Simulation summary

monoclinic HfO2 [P21/c], interstitial F next to interstitial H, net spin 1 μB at charge -1 and 0 μB at charge -2, in a metastable form at charge -1 | HSE06 + one-dimensional multiphonon theory (remark: one charge is never the lowest (negative U); the pair isn't bound at some charges; the host also self-traps holes; from an extrapolated curve; other routes probably dominate; near or past the s-wave limit, so it only shows fast capture; depends on where the coupling is taken; such values missed their lab check badly, and real capture can be far faster) | σ_p (direct multiphonon, 300 K, q = -2) 2.9e-16 cm² | σ_p (direct multiphonon, 150 K, q = -2) 1.8e-16 cm² | σ_p (direct multiphonon, 450 K, q = -2) 6.7e-16 cm² | nonradiative hole capture coefficient at 300 K, direct multiphonon emission, for a centre initially in charge state -2 1.9e-09 cm³/s | E_a of the hole-capture cross-section σ_p(T) around 300 K (initial charge state q = -2) 0.04 eV
gallium nitride, Cd–vacancy complex (Cd_{Ga}–V_{N}), net spin 0 μB at charge +2 and 1 μB at charge +1 | HISS + one-dimensional multiphonon theory with HSE06 coupling (remark: one charge is never the lowest (negative U); from an extrapolated curve; other routes probably dominate; such values missed their lab check badly, and real capture can be far faster) | electron capture cross-section σ_n at 300 K via direct multiphonon emission, defect charge q = +2 before capture 4.2e-23 cm²
wurtzite ZnO [P63mc], Mn on Zn's site, net spin 3 μB at charge +2 and 4 μB at charge +1 | r2SCAN + one-dimensional multiphonon theory with HSE06 coupling (remark: one charge would lose its carrier to a band; from an extrapolated curve; other routes probably dominate; such values missed their lab check badly, and real capture can be far faster) | electron capture cross-section σ_n at 300 K via direct multiphonon emission, defect charge q = +2 before capture 1.4e-18 cm²
β-silicon nitride, Si-site Rh (Rh_{Si}), net spin 1 μB at charge -2 and 0 μB at charge -3, in a metastable form at charge -2 | HSE06 + one-dimensional multiphonon theory (remark: one charge is never the lowest (negative U); the spin is unsure; a lower electronic state was found; the carrier changes its orbital on the way; one vibration describes it poorly; the repulsion is overstated; such values missed their lab check badly, and real capture can be far faster) | electron capture cross-section σ_n at 300 K via direct multiphonon emission, defect charge q = -2 before capture 4.4e-18 cm² | electron capture cross-section σ_n at 150 K via direct multiphonon emission, defect charge q = -2 before capture 1.6e-19 cm² | electron capture cross-section σ_n at 450 K via direct multiphonon emission, defect charge q = -2 before capture 1.9e-17 cm² | electron capture coefficient C_n at 300 K by direct multiphonon capture, initial charge state -2 6.1e-11 cm³/s | local Arrhenius activation energy of the electron-capture cross-section σ_n at about 300 K, trap charge -2 before capture 0.10 eV